formula, symmetry, system, theory, average electron effective mass [m₀]
GeN₄Si₂, "Cc, No. 9", "-3% strain along the [001] axis, no transverse cell relaxation", PBEsol, 0.77
AlAs₂Ga, "P3m1, No. 156", (0001) in-plane biaxial strain of -1.5%, PBEsol, 0.07